{"compound": "monoclinic In3Ga2AlSb6", "space_group": "Pm, #6", "method": "MS2", "remark": "doubtful: it includes the strain energy of another functional's geometry", "energy of mixing from In5AlSb6 and Ga5AlSb6 in the Pm structure [meV/atom]": 8.368}